Calculated properties

MoCl4 adsorbed on Mo(110) with an Cl precoverage of 5.3 nm⁻², surface cell area 1.12 nm² | RPBE//rev-vdW-DF2 (remark: the same calculation in rev-vdW-DF2 missed its lab check on clean surfaces; the layer rearranges into a higher form than its reference, and a lower one may exist; it may split as it lands; an adsorbed state may be short-lived) | weakening of adsorption relative to the clean surface (positive if weaker): 1.95 eV
atomic H adsorbed on Ru(0001) precovered with 2.5 (Cp) per nm², 1.59 nm² cell | r2SCAN+rVV10//rev-vdW-DF2 (remark: the same calculation in rev-vdW-DF2 missed its lab check on clean surfaces; the clean surface's cell may differ in width) | weakening of adsorption relative to the clean surface (positive if weaker): -0.14 eV